r2SCAN+rVV10 with HSE06 band edges run on Mg2Ga2SeS4 (space group #164), Fe atom occupying a Mg lattice site finished: E(+/0) - E_VBM = 0.60 eV, donor ionization energy (+/0) = 0.74 eV
DFT (r2SCAN) run on beta-strontium orthosilicate, (10-1) surface plane, terminated by 2 O, with O beneath, from the bulk band edges finished: electron affinity = 0.27 eV
r2SCAN with HSE06 band edges run on MgZnS2 (space group #115), Mn atom occupying a Mg lattice site (remark: Its formation energy is below zero at every Fermi level, so either the crystal takes up this defect in bulk, or a competing phase that would limit it isn't listed) finished: number of unpaired spins in charge state +1 = 4, number of unpaired spins in charge state 0 = 5
hybrid DFT (HSE06) run on Lu5GaS9 (space group #2), Ga vacancy defect finished: E(3+/2+) - E_VBM = 0.34 eV, E_CBM - E(3+/2+) = 2.42 eV, E(2+/+) - E_VBM = 0.41 eV, E_CBM - E(2+/+) = 2.35 eV, E(+/-) - E_VBM = 1.35 eV, E_CBM - E(+/-) = 1.41 eV
r2SCAN+rVV10 run on Nb2IrS6 (space group #12) finished: exfoliation energy = 21.4 meV/Å^2, exfoliation energy per atom = 69 meV/atom, Fermi-level DOS of the isolated layer = 0.16 per eV per atom, work function of the layer = 5.10 eV, monolayer thickness excluding van der Waals radii = 3.18 Å
r2SCAN with HSE06 band edges run on TiGeO4 (space group #65), Ge interstitial (remark: further charges may be stable) finished: zero-phonon line (ZPL) for hole capture at q = +3 = 2.39 eV, Franck–Condon relaxation energy on hole trapping by the +3 charge state = 0.63 eV, ⟨ħω⟩ (h⁺ capture, initial q = +3) = 81 meV, lower bound on the Huang–Rhys factor S for hole capture in charge state +3 = 7.8, classical hole capture barrier from the configuration coordinate diagram (initial charge +3) = 1.23 eV, PL peak position for radiative hole capture by the +3 charge state = 1.76 eV
hybrid DFT (HSE06) run on barium zinc fluoride (space group #36), (110) surface plane, F-terminated, with Zn beneath, from the bulk band edges finished: electron affinity = 1.68 eV
r2SCAN with HSE06 band edges run on Ca2LaNbO6 (space group #7), La-on-Ca antisite, 2a position with (x, y, z) = (0, 0.19, 0) (remark: further charges may be stable) finished: E(+/0) - E_VBM = 4.22 eV, donor ionization energy (+/0) = 0.88 eV